With HSE06+SOC, we obtain for Cu1 Nb3 O8 [P2_1/c, no. 14] (remark: The electrons are so heavy that they may hop rather than move in bands, which the calculation assumes) a undoped carriers of each sign (900 K) of 3.7e+16 per cm³.
Calculations on Ag1 Cu1 F2 Se2 Sr2 [P-4m2, no. 115] with r2SCAN meta-GGA (remark: has imaginary modes) yield a most imaginary phonon frequency of -32 cm-1, a highest phonon frequency of 372 cm-1 and a highest longitudinal phonon frequency at gamma of 372 cm-1.
With r2SCAN+U, we obtain for titanous sulfate (Ti2(SO4)3) [P-1, no. 2] a highest mode slope of 0.9 cm-1/GPa, a highest mode Gruneisen parameter of 0.03 and a bulk modulus of 41 GPa.
Calculations on Hf2 S6 Zr1 [C2/m, no. 12] with r2SCAN+rVV10 yield an energy above hull of 8 meV/atom, a cohesive energy of 6.00 eV/atom, a density of 5.12 g/cm³ and a formation energy with spin-orbit coupling of -1.793 eV/atom.
With r2SCAN meta-GGA, we obtain for rhombohedral boron carbide a static dielectric constant of 8.7. Experiment gives B4C (R-3m) a static permittivity of 10 (rhombohedral).
Calculations on Ga2 O7 Si1 Sr2 [P2_1, no. 4] (at a temperature of 300 K) with r2SCAN meta-GGA yield a frequency below which heat is carried (50%) of 44 cm-1 and a frequency below which heat is carried (90%) of 144 cm-1.
With r2SCAN+U, we obtain for Co1 F6 Pt1 [R-3, no. 148] (at a temperature of 300 K) a frequency below which heat is carried (50%) of 55 cm-1 and a frequency below which heat is carried (90%) of 153 cm-1.
Calculations on Y5Ge4 [Cmce] with r2SCAN meta-GGA yield a resistivity rise at 300 K of 0.35 % per K, a resistivity at 77 K of 20 μΩ cm, a resistivity of 8nm wire along best of three axes at 300 K of 98 μΩ cm, a current weighted mean free path at 300 K of 4.3 nm, a Drude lifetime at 300 K of 9.0 fs and an electronic thermal conductivity by Wiedemann Franz at 300 K of 6.7 W/(m K).
Calculations on Cu2 O4 W1 [P-1, no. 2] with r2SCAN meta-GGA yield a strongest Raman line of 928 cm-1, a strongest Raman line percent of area of 38, a strongest Raman line efficiency of 7600 ×10⁻⁹ per cm per sr, a total Raman efficiency of 20000 ×10⁻⁹ per cm per sr and a mean electronic permittivity of 6.47.
With r2SCAN meta-GGA, we obtain for Ge1 O6 Sc1 Ta1 [P4_2nm, no. 102] a strongest infrared line of 271 cm-1, a strongest infrared line's intensity of 2316 km/mol, a total infrared intensity of 11484 km/mol and a highest polar longitudinal frequency of 818 cm-1.
Calculations on the Si 2p3/2 core level of YRh2Si2 [I4/mmm] with HSE06 hybrid DFT yield a binding energy from the Fermi level of 99.16 eV.
With HSE06+SOC, we obtain for electrons in BaCaZnP2 [Cmc21] a highest power factor over relaxation time (300 K) of 3.8 ×10¹⁰ W/(m K² s), a highest power factor over relaxation time (600 K) of 11 ×10¹⁰ W/(m K² s) and a highest power factor over relaxation time (900 K) of 25 ×10¹⁰ W/(m K² s).
Calculations on Ba1 O8 S2 V1 [R-3, no. 148] (at a temperature of 600 K) with r2SCAN+U yield a frequency below which heat is carried (50%) of 52 cm-1 and a frequency below which heat is carried (90%) of 169 cm-1.
With HSE06+SOC, we obtain for p-type conduction in Ag1 As1 O3 [R-3, no. 148] a Seebeck coefficient at 300 K (doping 1e+18 per cm³) of 732 μV/K, a Seebeck coefficient at 300 K (doping 1e+19 per cm³) of 533 μV/K, a Seebeck coefficient at 300 K (doping 1e+20 per cm³) of 336 μV/K and a Seebeck coefficient at 300 K (doping 1e+21 per cm³) of 145 μV/K.
With r2SCAN+rVV10, we obtain for ordered Mg0.5Hg0.5Te [I-42d, no. 122] (at a temperature of 300 K) a cubic forces at classical thermal displacements percent of harmonic of 26, a four phonon percent of heat carrying phonons scattering of 34 and a tunnelling percent of conductivity of 13.
With r2SCAN meta-GGA, we obtain for Ba1 Cu1 P3 Si2 [P2_1/m, no. 11] (at a temperature of 600 K) a lattice thermal conductivity of 0.88 W/(m K), an isotopically pure lattice thermal conductivity of 0.88 W/(m K), a lattice thermal conductivity in 100 nm grains of 0.77 W/(m K), a lattice thermal diffusivity of 0.48 mm²/s, an isochoric heat capacity of 1.83 MJ/(m³ K) and a heat capacity weighted anharmonic linewidth percent of frequency of 4.0.